Q: What does r²SCAN give for tetragonal Bi₂CuLa in I4/mmm, #139?
A: The net moment is 0.00 μB per atom.

Task: estimate the r²SCAN result for rhombohedral Al₈GdSr₃ in R3m, #160 (remark: the magnetic order is undecided).
Answer: net moment 0.00 μB per atom

Q: What does r²SCAN give for Heusler MnNi₂Ge?
A: The net moment is 1.08 μB per atom.

Task: estimate the PBE result for Ca3Au2 in R-3.
Answer: net moment 0.00 μB per atom

Task: estimate the HSE06+D3 result for alpha-zirconium chloronitride in Pmmn, #59.
Answer: net moment 0.00 μB per atom

Task: estimate the r²SCAN result for orthorhombic AlAsO₄ (aluminum orthoarsenate) in Cmcm, #63.
Answer: net moment 0.00 μB per atom

Q: What does r²SCAN give for hexagonal SnRe₄₇ in P6̄2m, #189?
A: The net moment is 0.00 μB per atom.

Q: What does r²SCAN give for cubic Ru₃CeC in Pm3̄m, #221?
A: The net moment is 0.00 μB per atom.

Task: estimate the r²SCAN result for Ba2CaBiO6 in R-3.
Answer: net moment 0.10 μB per atom

Q: What does r²SCAN give for tetragonal Ni₂ErAs₂ in I4/mmm, #139 (remark: 4f moments left out)?
A: The net moment is 0.00 μB per atom.

Task: estimate the r²SCAN result for tetragonal SnSrN₂ in I4̄2d, #122.
Answer: net moment 0.00 μB per atom

Task: estimate the r²SCAN result for SrAgSF in Ibca.
Answer: net moment 0.00 μB per atom